DFT results

Crystal & Space group & Theory & d ln M/d ln V & Bulk modulus [GPa] \\
\hline
Zr-Mn-Rh compound Zr$_5$Mn$_4$Rh & P4/mmm & r2SCAN & 1.01 & 90.0 \\
Ti$_4$BTe$_2$ & I4/m & r2SCAN & 2.36 & 79.9 \\
Zr-Ni-Zn compound Zr$_2$Ni$_9$Zn & P4/mmm & r2SCAN & 1.40 & 188 \\
Ga$_2$Ir$_2$NiCoTi$_2$ & P$\bar{4}$m2 & r2SCAN & 1.01 & 211 \\
strontium zinc nitride (Sr$_3$ZnN) & Pm$\bar{3}$m & r2SCAN+rVV10 & -0.14 & 40.5 \\
Pd-Au compound Pd$_5$Au & C2/m & r2SCAN & 0.58 & 178 \\
manganese iron silicide (MnFe$_{14}$Si) & Cmmm & r2SCAN & 0.79 & 157 \\
Pt3AlO8 & R-3m & r2SCAN+rVV10 & 0.06 & 53.3 \\
Tl2Ru2O7 & Fd-3m & r2SCAN & 0.43 & 172 \\
barium gallium silicide (Ba$_4$GaSi$_3$) & Pmm2 & r2SCAN & -1.97 & 30.7 \\
lanthanum zirconium antimonide (LaZrSb) & P4/nmm & r2SCAN+rVV10 & 0.72 & 76.0 \\
V-Ir-Pd compound V$_2$IrPd$_3$ & Pmm2 & r2SCAN & 4.50 & 202 \\